Task: estimate the DFT-PBE result for the (001) surface of InCl (space group Cmcm) (11.2 Å film).
Answer: EA 3.3 eV

Q: What does HSE06@PBE give for Zr_Ge^0 (site 1 of 2) in ZrHfGe2O8 (space group #82) (24-atom supercell)?
A: The calculated largest energy gap near the Fermi level is 6.164 eV and the calculated energy gap between occupied and unoccupied states is 6.164 eV.

Q: What does DFT-r2SCAN give for α-TeO2?
A: The calculated largest energy gap near the Fermi level is 3.150 eV and the calculated energy gap between occupied and unoccupied states is 3.150 eV.
In the lab, TeO2 (P41212) shows an optical gap of 3.5 eV.

Task: estimate the MACE-MPA-0 (machine-learned potential) result for a CuCoSi2(010) slab (space group #26) (film thickness 16.9 Å).
Answer: surface formation energy 1.4 J/m2